Calculated properties

According to DFT-r2SCAN, ordered In₀.₅Al₀.₅N (space group P6̄m2) (at 16 GPa) has a harmonic mean of the directional hole effective masses of 0.596 mₑ.
At the DFT-PBE level, MnNiF₄ (space group Cmmm) (remark: doubtful) shows a harmonic mean of the directional hole effective masses of 3.063 mₑ.
According to vdW-DF, HfSnO₄ (space group R3̄m) has a harmonic mean of the directional hole effective masses of 1.123 mₑ.
At the mBJ level, ordered Si₀.₅Ge₂.₅N₄ (space group Pm) (+0.75% uniaxial strain along [001]) (remark: doubtful) shows a harmonic mean of the directional hole effective masses of 5.629 mₑ.
According to DFT-PBEsol, ordered In₀.₅Ga₁.₅O₃ (space group Cm) (remark: doubtful) has a harmonic mean of the directional hole effective masses of 1.396 mₑ.
At the PBE+D3(BJ) level, Zn₂AsBr (space group P2) (-0.8% biaxial strain in the (001) plane) shows a harmonic mean of the directional hole effective masses of 0.303 mₑ, an E_strain of 0.762 meV atom⁻¹ and an average in-plane stress (tensile positive) of -0.555 GPa.
At the r2SCAN+rVV10 level, GeTi₃O₈ (space group Immm) shows a harmonic mean of the directional hole effective masses of 1.934 mₑ.
At the RPBE level, CSi₂O₆ (space group C2) shows a harmonic mean of the directional hole effective masses of 2.784 mₑ.
At the PBE+D3(BJ) level, CaAs₂O₆ (space group P3̄1m) (remark: doubtful) shows a harmonic mean of the directional hole effective masses of 3.463 mₑ.
At the PBE+D3(BJ) level, chalcopyrite copper aluminum sulfide (+4.5% uniaxial strain along [100]) shows a harmonic mean of the directional hole effective masses of 0.730 mₑ. In experiments on unstrained CuAlS2 (I-42d), the hole mass is 1.1 m_e (single crystal, heavy holes, topmost valence band V1, from exciton translation mass 1.0-1.3, exciton reflectivity analysis).
According to GLLB-SC, rutile GeO2 (space group P42/mnm) (+1.6% uniaxial strain along [100], other dimensions held) has a harmonic mean of the directional hole effective masses of 1.908 mₑ.
According to DFT (LDA), AlB5P6 (space group P-6m2) has a harmonic mean of the directional hole effective masses of 0.361 mₑ.
At the GLLB-SC level, a 2D form of SnGeBi₄Te₈ shows a harmonic mean of the directional hole effective masses of 0.575 mₑ.
At the DFT (LDA) level, ZnSn₃O₄ (space group P4mm) (at 0.5 GPa) shows a harmonic mean of the directional hole effective masses of 0.908 mₑ.
According to RPBE, ordered Ge₁.₅Si₁.₅N₄ (space group R3̄m) (+0.5% biaxial strain in the (0001) plane) has a harmonic mean of the directional hole effective masses of 0.815 mₑ.
According to PBE+D3, chalcopyrite magnesium silicon phosphide has a harmonic mean of the directional hole effective masses of 0.331 mₑ.
According to DFT-PBE, Pb4AsTe2Br (space group P1) (P1 order) (remark: doubtful: the gap is so narrow that the bands may be inverted) has a harmonic mean of the directional hole effective masses of 0.129 mₑ.
At the DFT-PBEsol level, Sn₂GeSiO₈ (space group C2) (+1.5% biaxial strain in the (100) plane, other dimensions held) (remark: doubtful) shows a harmonic mean of the directional hole effective masses of 4.629 mₑ.
According to PBEsol+D3, ordered NaCl₀.₂Br₀.₈ (space group I4/mmm) has a harmonic mean of the directional hole effective masses of 1.099 mₑ.
According to DFT-PBEsol, Cd₂MgS₃ (space group P3m1) (+3.6% biaxial strain in the (0001) plane) has a harmonic mean of the directional hole effective masses of 0.422 mₑ, an E_strain of 18.87 meV atom⁻¹ and an average in-plane stress (tensile positive) of 3.438 GPa.
According to DFT-PBEsol, CdZnSSe (space group P3m1) (-2% biaxial strain in the (0001) plane) has a harmonic mean of the directional hole effective masses of 0.228 mₑ, an E_strain of 6.469 meV atom⁻¹ and an average in-plane stress (tensile positive) of -2.085 GPa.
According to PBE+D3(BJ), ZnSnO₂ (space group I4mm) has a harmonic mean of the directional hole effective masses of 0.545 mₑ, an elastic constant C11 of 112.2 GPa, an elastic constant C12 of 117.1 GPa, an elastic constant C13 of 51.97 GPa and an elastic constant C33 of 150.9 GPa.
According to DFT-PBEsol, Ba₃AlNbO₇ (space group I4mm) (remark: doubtful: the gap is so narrow that the bands may be inverted) has a harmonic mean of the directional hole effective masses of 1.443 mₑ.
According to DFT-PBEsol, ScGaSi₂O₇ (space group C2) has a harmonic mean of the directional hole effective masses of 2.117 mₑ.
At the DFT (LDA) level, ordered MoSe₀.₅Te₁.₅ (space group P3m1) shows a harmonic mean of the directional hole effective masses of 1.906 mₑ.
According to rev-vdW-DF2, ordered MoS₀.₂₅Se₁.₇₅ (space group Pm) (+1.2% uniaxial strain along [100]) has a harmonic mean of the directional hole effective masses of 0.925 mₑ, an E_strain of 1.479 meV atom⁻¹ and an axial stress under uniaxial loading (tensile positive) of 1.877 GPa.
According to revPBE, thortveitite-type indium germanate (space group C2/m) has a harmonic mean of the directional hole effective masses of 1.323 mₑ.
According to GFN1-xTB (tight binding), WMoS₃Se (space group Cm) (-0.75% biaxial strain in the (100) plane) (remark: doubtful: it relaxed to a cell whose proportions differ from the given one's by over 8%) has a harmonic mean of the directional hole effective masses of 0.848 mₑ, an E_strain of 1.262 meV atom⁻¹ and an average in-plane stress (tensile positive) of -1.562 GPa.
At the mBJ level, Mg₅ZnSe₆ (space group Cmmm) shows a harmonic mean of the directional hole effective masses of 0.590 mₑ.
At the DFT-r2SCAN level, a 2D form of Sc₂BiSbSe₄Te₂ (-1% biaxial strain in its plane) shows a harmonic mean of the directional hole effective masses of 0.415 mₑ.
According to PBEsol+D3(BJ), InGa₃TeSe₃ (space group P3m1) (-2.4% biaxial strain in the (0001) plane) has a harmonic mean of the directional hole effective masses of 0.407 mₑ.
According to DFT-PBE, ordered Ge₀.₅Si₀.₅O₂ (space group Fmmm) (remark: doubtful) has a harmonic mean of the directional hole effective masses of 1.733 mₑ.